Formula & Symmetry & System & Functional & Remark & Result \\
\hline
clean Cu(111) & - & surface Cu atom (bonded to 9 Cu, and to N of the adsorbate; 0.2 Å above the adsorbate-free surface's top heavy atom; one of 2 alike) beside the adsorbed product of the step SiMe3* → SiMe2* + Me* (earlier: SiMe3(NMe2) dissociates at its bond to NMe2), surface coverage 1.14 nm⁻² & r2SCAN ΔSCF on r2SCAN+rVV10 geometries & its lab check passed, but had no case like this; the product may have lower forms & BE(Cu 2p3/2) relative to the Fermi edge with single-line experimental calibration 932.44 eV; binding energy offset of the copper 2p3/2 photoemission peak from the substrate's own peak -0.36 eV; ΔBE_initial(Cu 2p3/2) vs. substrate peak -0.27 eV; final-state term of ΔE$_{B}$(Cu 2p3/2) relative to the substrate peak -0.09 eV \\
clean W(110) & - & reaction [C6H5N]H* + Hf(OiPr)4 → [C6H5N]Hf(OiPr)3* + iPrOH (Hf(OiPr)4 = tetraisopropoxohafnium) at a full inhibitor layer of aniline (bound by aniline → C6H6N* + ½ H2; 2.0 per nm²), 1.48 nm² supercell & rev-vdW-DF2//r2SCAN+rVV10 & not checked against measurements & apparent barrier (transition state vs. separated reactants) -0.91 eV; activation barrier from the adsorbed state 0.67 eV; ΔE, separated reactants → adsorbed products -1.05 eV; reaction energy from the separated reactants to the separated products -1.04 eV \\
Heusler YPd2Pb & Fm-3m & r2SCAN structure & LAK & the lattice has imaginary phonons at 295 K in one or more functionals & ⟨v$_{F}$⟩ 6.65 ×10⁵ m/s \\
Si$_{40}$O$_{40}$N$_{18}$C$_{10}$H$_{14}$ model of amorphous SiOCN with 11 at.% hydrogen & - & one NH3 molecule, most stable site in a single supercell, center 2.33 Å from the nearest unperturbed host atom, shortest guest–host distance d(N–Si) = 2.01 Å, static & r2SCAN+rVV10 & the glass is a bond-switching model & 7th largest harmonic wavenumber of the guest species with the host immobilized 770 1/cm; 8th largest harmonic wavenumber of the guest species with the host immobilized 740 1/cm; 9th largest harmonic wavenumber of the guest species with the host immobilized 390 1/cm; 10th largest harmonic wavenumber of the guest species with the host immobilized 230 1/cm; 11th largest harmonic wavenumber of the guest species with the host immobilized 210 1/cm; 12th largest harmonic wavenumber of the guest species with the host immobilized 190 1/cm \\
HfO$_{2}$/Si(001) & - & Si atom (bonded to 4 Si at 2.35 to 2.36 Å; 8.6 Å into the Si from the interface) in a stack & HSE06 ΔSCF & atoms' shifts narrowly missed their lab check; one small model of the interface; the frozen core made Si's shifts 12% too large in test molecules & core-level shift (CLS) of Si 2p from its mean binding energy at interior sites of the silicon layer 0.01 eV \\
sphalerite-type AlN with Si occupying 6.25% of the cation sublattice and compensating vacancies occupying 2.08% of it & - & fully relaxed, single Al$_{44}$Si$_{3}$N$_{48}$ SQS & r2SCAN & not checked against measurements & lattice parameter a 4.359 Å \\
InGaZnO$_{4}$ & P2/m, #10 & Hf substituting for In (HfIn), cation-ordered supercell, global-minimum configuration found per charge state & HSE06 & not checked against measurements & shift of the defect formation energy on -1.5% hydrostatic volume change, q = +1, Fermi level pinned at the valence band maximum 7 meV; shift of the defect formation energy on +1.5% hydrostatic volume change, q = +1, Fermi level pinned at the valence band maximum -8 meV; ΔE$_{form}$ (-2% biaxial strain, (001) plane, q = +1, E$_{F}$ at VBM) -109 meV; ΔE$_{form}$ (+2% biaxial strain, (001) plane, q = +1, E$_{F}$ at VBM) 106 meV; ΔE$_{f}$ (q = +1, E$_{F}$ = E$_{VBM}$) at -1% strain under uniaxial stress along [100] -2 meV; ΔE$_{f}$ (q = +1, E$_{F}$ = E$_{VBM}$) at +1% strain under uniaxial stress along [100] 1 meV \\
NiAl & Pm-3m & N trapped at a vacancy of Ni, N next to 1 Ni and 4 Al & r2SCAN & rough, from a coarse k-mesh & relaxation volume ΔV$_{rel}$ 1.4 Å3 \\
S at a Ru site of the [-111] Σ7 (321) symmetric tilt grain boundary in RuAl with the CsCl structure & - & 1.00 nm² per solute atom & PBEsol & not checked against measurements & solute-induced change in the work of separation per solute atom in the Rice-Wang model, solute staying where cleavage leaves it (negative = embrittling) -1.58 eV \\
CH3C adsorbed on Co/Si-terminated CoSi2(110) & - & - & rev-vdW-DF2 & - & shortest interfacial C–Si bond, adsorbate C to surface Si 1.88 Å; shortest interfacial C–Co bond, adsorbate C to surface Co 2.08 Å; r(C–C) within the adsorbate 1.53 Å; d(C–H) in the adsorbate 1.10 Å \\
clean p(2×2)-reconstructed Si(100) surface with asymmetric (buckled) dimers after uptake of 5.1 HF/nm² & - & 1.18 nm² surface cell & RPBE//r2SCAN+rVV10 & a rebuilt layer, which a real surface needn't reach; r2SCAN+rVV10 missed its lab check on level shifts & E$_{vac}$(modified) − E$_{vac}$(unmodified), each relative to the potential deep in the slab 0.27 eV \\
amorphous In-Zn-O with In:Zn = 1:1 & - & O atom (bonded to 1 In and 3 Zn; 3.26 Å from the defect) at interstitial H (charge +1; as a hydroxyl; nearest metals Zn at 2.4 Å, In at 2.5 Å, Zn at 2.6 Å, In at 2.7 Å and Zn at 2.7 Å) & r2SCAN & such values missed their lab check; a learned potential made the glass; includes a lasting rearrangement of the glass & ¹⁷O QCC (C_Q) 1.91 MHz; electric field gradient asymmetry parameter 0.79 \\
freestanding HfO$_{2}$ membrane with (010) faces and 4 cation layers, derived from the polar oIII polymorph (Pca2_1) & - & polar c axis, 2 O replaced with F (2 F per O) on each face of a 26 Å² surface cell & one-shot HSE06 on r2SCAN+rVV10 orbitals and geometries & not checked against measurements; it may have no barrier to the lower form; only metastable & surface energy σ (mean of both faces, relative to the crystal and free HF and H2O at 0 K) -0.8 J/m^2; energy with respect to the bulk monoclinic (P21/c) phase and isolated HF and H$_{2}$O molecules at 0 K -272.9 meV per cation; E$_{sub}$ per substitution of 2 F for one O on the pristine slab, using HF and producing H$_{2}$O (negative when energetically favoured) -2.265 eV; IE shift vs. bare film (from bulk E$_{v}$, avg. of both faces) 1.09 eV \\
reactant complex for gas-phase oxidative addition of H$_{2}$O to Co(CO)$_{3}$ to give CoH(OH)(CO)$_{3}$ & - & calculated as a doublet & PBE0-D3(BJ)//ωB97X-D3(BJ) & not checked against measurements & ΔH(298 K) relative to separated reactants -27.4 kJ mol⁻¹ \\
amorphous In-Ga oxide (In:Ga = 1:1) & - & O atom (bonded to 1 In and 2 Ga at 1.85 to 2.15 Å), defect-free, quenched sample 2 & HSE06 on r2SCAN geometries & such values missed their lab check; a learned potential made the glass & ¹⁷O QCC (C_Q) 3.61 MHz \\
clean Mo(110) & - & reaction Si(OH)(OtBu)3 → Si(OH)(OtBu)2* + OtBu* (Si(OH)(OtBu)3 = tris(tert-butoxy)(hydroxy)silane), A = 1.12 nm², P = 10 Pa & transition-state theory on rev-vdW-DF2//r2SCAN+rVV10 & this method missed its lab check on sticking probabilities; crowded by its periodic images; the adsorbed molecule has a nearly broken bond; with estimated vibrations & log10(r$_{net}$ / s⁻¹) per site at 150 °C, competing reactions neglected 4.2; log10(r$_{net}$ / s⁻¹) per site at 250 °C, competing reactions neglected 4.2; log10(r$_{net}$ / s⁻¹) per site at 350 °C, competing reactions neglected 4.1; log10(r$_{net}$ / s⁻¹) per site at 450 °C, competing reactions neglected 3.6 \\